First-principles data

Task: estimate the MS-PBEl result for a (100)-oriented film of IrLaGeN (slab thickness of about 10 Å, surface indexed in the ordered cell).
Answer: density of states within about 0.2 eV of the Fermi level 0.352 states/eV per atom

Task: estimate the r2SCAN meta-GGA result for Zr2C (R-3m, #166).
Answer: volume 17.3 Å³/atom

Q: What does HSE06 hybrid DFT give for a (100)-oriented Cu2CaGeSe4 surface (I-42m, #121) (thickness t = 6.1 Å)?
A: The calculated smallest direct gap is 1.907 eV.

Task: estimate the DFT (PBEsol) result for the (11-20) surface of PtPd2Au (C2/m) (5.6 Å film).
Answer: work function 5.26 eV

Task: estimate the r2SCAN meta-GGA result for a neutral N vacancy in Co2N (Pbcn) (24-atom cell, N-rich) (remark: doubtful: it includes the strain energy of another functional's geometry).
Answer: formation energy -0.19 eV

Task: estimate the HSE06 hybrid DFT result for a (001)-oriented Zn8Pt2Mn surface (Immm, #71) (thickness t = 10.5 Å) (remark: not the ground state).
Answer: calculated band gap 0.00 eV

Task: estimate the N12 result for Ni2Pt2Ir3RuSi8 (Cm, #8).
Answer: density of states within about 0.4 eV of the Fermi level 0.322 states/eV per atom and energy of mixing from Ir2PtNiSi4 and Ru2PtNiSi4 in the Amm2 structure -5.476 meV/atom

Q: What does r²SCAN+SOC give for W substituting for Nb in NbSi2 (P3112) (1 in 9) (remark: doubtful: it includes the strain energy of another functional's geometry)?
A: The substitution energy is 0.93 eV.